the reaction CH2CCH2* → CH2C* + CH2* on Cu(111) was studied in r²SCAN+rVV10//rev-vdW-DF2 (remark: not checked against measurements), where its ΔE$_{rxn}$ (species adsorbed separately) equals 0.96 eV. Within r²SCAN+rVV10//rev-vdW-DF2, *CH$_{3}$Cl → *CH$_{3}$ + *Cl over Mo(111) (remark: not checked against measurements) is found to have a ΔE$_{rxn}$ (species adsorbed separately) of -2.66 eV. the dissociation step *RuH(PF$_{2}$)$_{2}$ → *RuH(PF$_{2}$) + *PF$_{2}$ on the (0001) facet of Ru was studied in RPBE//rev-vdW-DF2 (remark: this method puts whole depositions too far uphill), where its ΔE$_{rxn}$ (species adsorbed separately) equals -0.08 eV. The etch step (*O)2(*SiH)SiH + H(g) → (*O)(*SiH)SiH2 + *O• (H• breaking the Si-O back bond, from the Si side; O inserted in two of its back bonds) on Si(100)-(2×1):H with one H on each dimer atom (1.18 nm² cell) was studied in HSE06-D3(BJ)//r²SCAN+rVV10 (remark: not checked against measurements; other bonds change too), where its ΔE from the separated reactants to the product equals -1.65 eV. Within optB88-vdW//rev-vdW-DF2, *WF$_{5}$ → *WF$_{4}$ + *F over W(110) (remark: this method puts whole depositions too far uphill) is found to have a ΔE$_{rxn}$ (species adsorbed separately) of -0.55 eV. The reaction O-H* + O-SiH2(NHtBu)* → (O)2SiH2* + tBuNH2 (later ligand exchange; following O-H* + SiH2(NHtBu)2 → O-SiH2(NHtBu)* + tBuNH2; the grafted Si is bonded to one O of the surface) on amorphous SiO$_{2}$ surface with an OH density of 4.1 nm⁻² (1.45 nm² cell) was studied in rev-vdW-DF2//r²SCAN+rVV10 (remark: not checked against measurements; may be largely strain; one patch of a glass that a learned potential made), where its reaction energy ΔE$_{r}$ to the isolated products equals 0.67 eV, its pre-desorption reaction energy (to adsorbed products) equals 0.05 eV and its energy needed to release the adsorbed product into the gas phase equals 0.62 eV. Within r²SCAN+rVV10//rev-vdW-DF2, *CHNH$_{2}$ → *CNH$_{2}$ + *H over Ir(111) (remark: not checked against measurements) is found to have a ΔE$_{rxn}$ (species adsorbed separately) of -0.26 eV. Within rev-vdW-DF2//r²SCAN+rVV10, the reaction HfCp2Cl2 → HfC10H10Cl* + Cl* (HfCp2Cl2 = dichlorobis(cyclopentadienyl)hafnium) on amorphous Ta$_{2}$O$_{5}$ surface with an OH density of 4.7 nm⁻² (1.27 nm² cell) (remark: not checked against measurements; one patch of a glass that a learned potential made; other bonds change too; the slab has a lower form) is found to have a reaction energy before product desorption, relative to the separated reactants of -1.39 eV. the reaction CCHCHCO* → CCHCHC* + O* on Rh(111) precovered with 6.0 O per nm² (1.01 nm² cell) was studied in r²SCAN+rVV10//rev-vdW-DF2 (remark: not checked against measurements; the layer rearranges into a higher form than its reference, and a lower one may exist; the slab's lower magnetic state isn't used), where its ΔE$_{rxn}$ (species adsorbed separately) equals 0.21 eV. CH$_{2}$C(a) → CH$_{2}$(a) + C(a) on the nickel (111) surface was studied in rev-vdW-DF2 (remark: not checked against measurements), where its ΔE$_{rxn}$ (species adsorbed separately) equals 0.78 eV. The reaction SiH2* → SiH* + H* (decomposition of an adsorbed fragment; the group's H moves to a surface Si atom that is bonded to its site) bridging neighbouring atoms of two dimers in one row (Si and Si) on otherwise clean (2×1)-Si(001) with a lone Ge atom right below the active site (2.36 nm² cell) was studied in RPBE//r²SCAN+rVV10 (remark: not checked against measurements; a state with two lone dangling bonds may have a lower, spin-polarized form), where its reaction energy (ΔE$_{rxn}$) equals 0.15 eV. Within RPBE//rev-vdW-DF2, SiH$_{3}$OCH(CH$_{3}$)$_{2}$* dissociation to CH$_{3}$CH(CH$_{3}$)O* and SiH$_{3}$* on the silicon-terminated (021) surface of C49-phase TiSi$_{2}$ (a < c < b setting) (remark: not checked against measurements) is found to have a ΔE$_{rxn}$ (species adsorbed separately) of -1.01 eV.